First-principles data

Q: What does MACE-MPA-0 (machine-learned potential) give for Co$_2$Ag in P4/mmm (remark: without LO-TO splitting)?
A: The highest optical phonon frequency at Γ is 256 cm-1.

Q: What does GW (G₀W₀@PBEsol) give for TiCl4 in P2/c?
A: The theoretical energy gap is 4.77 eV.

Q: What does PBE give for AgInSn in Cm (biaxial ε$_∥$ = +1%, (010) plane) (remark: doubtful)?
A: The mean carrier speed at the Fermi energy is 9.921 10⁵ m/s and the strain energy per atom is 0.671 meV atom⁻¹.

Q: What does PET-OMAD-S (machine-learned potential) give for Cs$_2$CuScCl$_6$ in P$\bar{3}$m1 (keeping the Cs$_2$CuAlCl$_6$ lattice) (remark: without LO-TO splitting)?
A: The highest optical phonon frequency at Γ is 306 cm-1.

Q: What does GFN1-xTB (tight binding) give for In$_8$P$_3$As$_5$ in Pm (biaxial ε$_∥$ = +2%, (001) plane)?
A: The strain energy per atom is 6.128 meV atom⁻¹ and the average in-plane stress (tensile positive) is 1.792 GPa.

Task: estimate the r²SCAN+rVV10 result for eta-AuSn$_4$ in Ccce.
Answer: mean density of states in a window of roughly ±0.2 eV centred on E$_F$ 0.412 states/eV per atom

Q: What does LDA give for WSnS$_4$ in P$\bar{6}$m2?
A: The enthalpy of formation is -0.53 eV/atom.

Task: estimate the rev-vdW-DF2 result for In$_2$TeSe in P$\bar{6}$m2 (biaxial ε$_∥$ = +4.5%, (0001) plane).
Answer: strain energy per atom 23.40 meV atom⁻¹ and average in-plane stress (tensile positive) 2.336 GPa